* NiRhF6 in P312: HISS largest spin moment on one atom 1.805 μB
* CuMoO4 in Cmcm, no. 63: DFT (PBEsol) largest spin moment on one atom 0.625 μB
* zircon-type YbVO4: PBEsol+SOC (remark: 4f moments left out) largest spin moment on one atom 0.000 μB
* thortveitite-type Tm2Si2O7: DFT (PBEsol) (remark: not the ground state) largest spin moment on one atom 1.856 μB
* NiBi2O6 in P4_2/mnm, no. 136: HSE06 hybrid DFT largest spin moment on one atom 1.733 μB
* Ba7Tl13ZnS14 in R3, no. 146: rVV10 largest spin moment on one atom 0.135 μB
* NaAgMnTe2 in P3m1, no. 156: DFT-LDA (remark: not the ground state) largest spin moment on one atom 4.094 μB
* Fr2CuF5 in P4/mmm, no. 123, O atom occupying a F lattice site (5-fold site), dopant: O, 20%: BLYP+U largest spin moment on one atom 1.180 μB
* NiAsO4 in I4_1md, no. 109: HSE06 hybrid DFT largest spin moment on one atom 1.096 μB
* Ba4CrCuF12 in C2/m, no. 12: HSE06 hybrid DFT (remark: doubtful: two programs disagree under PBEsol) largest spin moment on one atom 2.858 μB
* CoTcCl6 in P-31m, no. 162, neutral Tc-on-Cl antisite, simulation box of 24 atoms: HSE06 hybrid DFT largest spin moment on one atom 2.641 μB
* Zn2Cr3GaSe8 in R-3m, no. 166: TM (remark: not the ground state) largest spin moment on one atom 2.966 μB